At the ωB97M-V//ωB97X-D3(BJ) level, the reaction BHBr2(g) + e⁻ → BHBr⁻(g) + Br(g) (remark: not checked against measurements) shows a minimum energy thermochemically required for the reaction at 0 K of 3.45 eV.